Computed values

With r2SCAN meta-GGA, we obtain for an O atom (bonded to 3 In and 1 Ga; 2.73 Å from the defect) at an O vacancy holding two H (charge 0; as two H on metals; the missing O was bonded to 2 In, 1 Ga and 1 Zn; nearest metals Ga at 2.0 Å, In at 2.4 Å, Zn at 2.4 Å, In at 2.5 Å and In at 3.2 Å) in amorphous In-Ga-Zn oxide (In:Ga:Zn = 4:1:1) (remark: not checked against measurements; a learned potential made the glass; with the core hole its sign may differ) an initial-state oxygen 1s core-electron binding energy minus its mean value in the film without defects of 0.78 eV and a change in the atom's initial-state O 1s binding energy on introducing the defect of 0.03 eV. With r2SCAN meta-GGA, we obtain for an O atom (bonded to 3 In; 3.27 Å from the defect) at an O vacancy holding one H (charge -1; as H on metal; the missing O was bonded to 3 In and 1 Zn; nearest metals In at 1.7 Å, In at 2.1 Å, In at 2.5 Å, In at 2.7 Å and Zn at 3.7 Å) in amorphous indium gallium zinc oxide with an atomic ratio of In:Ga:Zn = 3:1:2 (remark: not checked against measurements; a learned potential made the glass; it may ionize in a larger cell; metals trap two of the electrons, and in HSE06 such forms are almost never as stable as charge +1; without the cell's charged background, about 0.2 eV higher per unit of positive charge; with the core hole its sign may differ) an initial-state oxygen 1s core-electron binding energy minus its mean value in the film without defects of -0.76 eV and a change in the atom's initial-state O 1s binding energy on introducing the defect of -0.10 eV. Calculations on an O atom (bonded to 4 In; 2.96 Å from the defect) at interstitial H (charge -1; as H on metal; nearest metals In at 1.8 Å, In at 2.1 Å, In at 2.8 Å, In at 2.8 Å and In at 2.8 Å) in amorphous indium gallium zinc oxide with an atomic ratio of In:Ga:Zn = 10:1:1 with r2SCAN meta-GGA (remark: not checked against measurements; a learned potential made the glass; usually not the lowest form at this charge; without the cell's charged background, about 0.2 eV higher per unit of positive charge; with the core hole its sign may differ) yield an initial-state oxygen 1s core-electron binding energy minus its mean value in the film without defects of -0.21 eV and a change in the atom's initial-state O 1s binding energy on introducing the defect of 0.12 eV. Calculations on an O atom (of a hydroxyl; neighbours Zn at 1.97 Å (which has 4 O), In at 2.12 Å (6 O); H at 0.971 Å; 0.97 Å from the defect) at interstitial H (charge +1; as a hydroxyl; nearest metals Zn at 2.4 Å, In at 2.7 Å, Zn at 2.9 Å, Ga at 3.0 Å and Zn at 3.0 Å) in amorphous InGaZnO4 quenched at 3 K/ps with r2SCAN meta-GGA (remark: not checked against measurements; a learned potential made the glass; includes a lasting rearrangement of the glass; without the cell's charged background, about 0.2 eV higher per unit of positive charge; with the core hole its sign may differ) yield an initial-state oxygen 1s core-electron binding energy minus its mean value in the film without defects of 0.42 eV and a change in the atom's initial-state O 1s binding energy on introducing the defect of 0.63 eV. With r2SCAN meta-GGA, we obtain for an O atom (of a hydroxyl; neighbours Ga at 1.94 Å (which has 5 O), In at 2.20 Å (6 O); H at 0.985 Å; 0.99 Å from the defect) at interstitial H (charge -1; as a hydroxyl; nearest metals Ga at 2.5 Å, Ga at 2.6 Å, In at 2.7 Å, In at 2.7 Å and In at 2.8 Å) in amorphous indium gallium zinc oxide with an atomic ratio of In:Ga:Zn = 2:1:1 (remark: not checked against measurements; a learned potential made the glass; metals trap two of the electrons, and in HSE06 such forms are almost never as stable as charge +1; includes a lasting rearrangement of the glass; without the cell's charged background, about 0.2 eV higher per unit of positive charge; with the core hole its sign may differ) an initial-state oxygen 1s core-electron binding energy minus its mean value in the film without defects of 0.01 eV and a change in the atom's initial-state O 1s binding energy on introducing the defect of 0.17 eV. Calculations on an O atom (bonded to 1 In and 2 Ga; 2.55 Å from the defect) at an O vacancy holding one H (charge -1; as H on metal; the missing O was bonded to 1 In, 1 Ga and 1 Zn; nearest metals Zn at 1.5 Å, Ga at 1.6 Å, In at 2.4 Å, Ga at 3.1 Å and Zn at 3.3 Å) in amorphous indium gallium zinc oxide with an atomic ratio of In:Ga:Zn = 1:3:2 with r2SCAN meta-GGA (remark: not checked against measurements; a learned potential made the glass; the structure isn't a minimum in HSE06; metals trap two of the electrons, and in HSE06 such forms are almost never as stable as charge +1; without the cell's charged background, about 0.2 eV higher per unit of positive charge; with the core hole its sign may differ) yield an initial-state oxygen 1s core-electron binding energy minus its mean value in the film without defects of 0.61 eV and a change in the atom's initial-state O 1s binding energy on introducing the defect of 0.34 eV. With r2SCAN meta-GGA, we obtain for an O atom (bonded to 2 In and 2 Ga; 3.20 Å from the defect) at an O vacancy holding one H (charge -1; as H on metal; the missing O was bonded to 1 In, 1 Ga and 1 Zn; nearest metals In at 2.0 Å, Zn at 2.1 Å, Ga at 2.6 Å, Ga at 3.2 Å and Zn at 3.5 Å) in amorphous indium gallium zinc oxide with an atomic ratio of In:Ga:Zn = 1:2:1 (remark: not checked against measurements; a learned potential made the glass; metals trap two of the electrons, and in HSE06 such forms are almost never as stable as charge +1; includes a lasting rearrangement of the glass; without the cell's charged background, about 0.2 eV higher per unit of positive charge; with the core hole its sign may differ) an initial-state oxygen 1s core-electron binding energy minus its mean value in the film without defects of 0.03 eV and a change in the atom's initial-state O 1s binding energy on introducing the defect of 0.03 eV. With r2SCAN meta-GGA, we obtain for an O atom (bonded to 1 Ga and 3 Zn; to 1 In, 1 Ga and 2 Zn without the defect; 3.07 Å from the defect) at interstitial H (charge -1; as a hydroxyl; nearest metals Zn at 2.2 Å, Zn at 2.3 Å, In at 2.5 Å, Zn at 2.7 Å and Zn at 2.9 Å) in amorphous indium gallium zinc oxide with an atomic ratio of In:Ga:Zn = 1:1:4 (remark: not checked against measurements; a learned potential made the glass; metals trap two of the electrons, and in HSE06 such forms are almost never as stable as charge +1; includes a lasting rearrangement of the glass; without the cell's charged background, about 0.2 eV higher per unit of positive charge; with the core hole its sign may differ) an initial-state oxygen 1s core-electron binding energy minus its mean value in the film without defects of 0.36 eV and a change in the atom's initial-state O 1s binding energy on introducing the defect of 0.21 eV. Calculations on an O atom (bonded to 3 In; 2.85 Å from the defect) at an O vacancy (charge +2; the missing O was bonded to 2 In, 1 Ga and 1 Zn; nearest metals Zn at 2.1 Å, In at 2.5 Å, In at 2.5 Å, Ga at 2.7 Å and In at 3.5 Å) in amorphous indium gallium zinc oxide with an atomic ratio of In:Ga:Zn = 3:1:1 with r2SCAN meta-GGA (remark: not checked against measurements; a learned potential made the glass; includes a lasting rearrangement of the glass; without the cell's charged background, about 0.2 eV higher per unit of positive charge; with the core hole its sign may differ) yield an initial-state oxygen 1s core-electron binding energy minus its mean value in the film without defects of 0.00 eV and a change in the atom's initial-state O 1s binding energy on introducing the defect of 0.49 eV. With r2SCAN meta-GGA, we obtain for an O atom (bonded to 2 In, 1 Ga and 1 Zn; 2.81 Å from the defect) at an O vacancy holding one H (charge -1; as H on metal; the missing O was bonded to 1 In, 2 Ga and 1 Zn; nearest metals Ga at 1.3 Å, In at 1.7 Å, Zn at 2.7 Å, Ga at 3.1 Å and Zn at 3.3 Å) in amorphous In-Ga-Zn oxide (In:Ga:Zn = 2:1:3) (remark: not checked against measurements; a learned potential made the glass; metals trap two of the electrons, and in HSE06 such forms are almost never as stable as charge +1; without the cell's charged background, about 0.2 eV higher per unit of positive charge; with the core hole its sign may differ) an initial-state oxygen 1s core-electron binding energy minus its mean value in the film without defects of -0.09 eV and a change in the atom's initial-state O 1s binding energy on introducing the defect of -0.34 eV. Calculations on an O atom (bonded to 2 In and 1 Zn; 2.62 Å from the defect) at interstitial H (charge -1; as H on metal; nearest metals In at 1.9 Å, In at 1.9 Å, Zn at 2.7 Å, In at 3.2 Å and In at 3.3 Å) in amorphous indium gallium zinc oxide with an atomic ratio of In:Ga:Zn = 3:2:1 with r2SCAN meta-GGA (remark: not checked against measurements; a learned potential made the glass; usually not the lowest form at this charge; without the cell's charged background, about 0.2 eV higher per unit of positive charge; with the core hole its sign may differ) yield an initial-state oxygen 1s core-electron binding energy minus its mean value in the film without defects of -0.29 eV and a change in the atom's initial-state O 1s binding energy on introducing the defect of -0.33 eV. Calculations on an O atom (bonded to 2 In and 2 Ga; 3.42 Å from the defect) at an O vacancy (charge 0; the missing O was bonded to 1 In and 2 Ga; nearest metals Ga at 1.6 Å, Ga at 1.7 Å, In at 2.0 Å, Ga at 3.0 Å and Ga at 3.3 Å) in amorphous indium gallium zinc oxide with an atomic ratio of In:Ga:Zn = 1:4:1 with r2SCAN meta-GGA (remark: not checked against measurements; a learned potential made the glass; with the core hole its sign may differ) yield an initial-state oxygen 1s core-electron binding energy minus its mean value in the film without defects of 0.15 eV and a change in the atom's initial-state O 1s binding energy on introducing the defect of -0.05 eV. With r2SCAN meta-GGA, we obtain for an O atom (neighbours Ga at 1.86 Å (which has 4 O), In at 2.11 Å (5 O), In at 2.12 Å (6 O); 3.4 Å from the defect) at an O vacancy holding one H (charge -1; as H on metal; the missing O was bonded to 3 In and 1 Ga; nearest metals Ga at 1.6 Å, In at 2.3 Å, In at 2.6 Å, In at 3.0 Å and In at 3.6 Å) in amorphous oxide of In and Ga in the atomic ratio 3:1 (remark: not checked against measurements; a learned potential made the glass; it may ionize in a larger cell; metals trap two of the electrons, and in HSE06 such forms are almost never as stable as charge +1; without the cell's charged background, about 0.2 eV higher per unit of positive charge; with the core hole its sign may differ) an initial-state oxygen 1s core-electron binding energy minus its mean value in the film without defects of 0.07 eV and a change in the atom's initial-state O 1s binding energy on introducing the defect of -0.56 eV. Calculations on an O atom (bonded to 1 In and 3 Zn; 3.60 Å from the defect) at interstitial H (charge -1; as a hydroxyl; nearest metals Zn at 2.2 Å, Zn at 2.4 Å, In at 2.6 Å, In at 2.6 Å and In at 2.7 Å) in amorphous oxide of In and Zn in the atomic ratio 1:1 with r2SCAN meta-GGA (remark: not checked against measurements; a learned potential made the glass; metals trap two of the electrons, and in HSE06 such forms are almost never as stable as charge +1; includes a lasting rearrangement of the glass; without the cell's charged background, about 0.2 eV higher per unit of positive charge; with the core hole its sign may differ) yield an initial-state oxygen 1s core-electron binding energy minus its mean value in the film without defects of -0.33 eV and a change in the atom's initial-state O 1s binding energy on introducing the defect of 0.06 eV. With r2SCAN meta-GGA, we obtain for an O atom (bonded to 4 Zn; to 5 Zn without the defect; 1.77 Å from the defect) at an O vacancy holding two H (charge +2; as one H on metal and a hydroxyl; the missing O was bonded to 2 In and 2 Zn; nearest metals Zn at 1.8 Å, Zn at 2.3 Å, In at 2.5 Å, In at 2.6 Å and Zn at 2.8 Å) in amorphous oxide of In and Zn in the atomic ratio 1:3 (remark: not checked against measurements; a learned potential made the glass; without the cell's charged background, about 0.2 eV higher per unit of positive charge; with the core hole its sign may differ) an initial-state oxygen 1s core-electron binding energy minus its mean value in the film without defects of 0.29 eV and a change in the atom's initial-state O 1s binding energy on introducing the defect of 0.18 eV. With r2SCAN meta-GGA, we obtain for an O atom (bonded to 3 In; 3.71 Å from the defect) at interstitial H (charge -1; as a hydroxyl; nearest metals In at 2.4 Å, In at 2.6 Å, In at 2.6 Å, In at 2.9 Å and In at 3.0 Å) in amorphous oxide of In and Zn in the atomic ratio 5:1 (remark: not checked against measurements; a learned potential made the glass; it may ionize in a larger cell; metals trap two of the electrons, and in HSE06 such forms are almost never as stable as charge +1; includes a lasting rearrangement of the glass; without the cell's charged background, about 0.2 eV higher per unit of positive charge; with the core hole its sign may differ) an initial-state oxygen 1s core-electron binding energy minus its mean value in the film without defects of -0.13 eV and a change in the atom's initial-state O 1s binding energy on introducing the defect of 0.21 eV.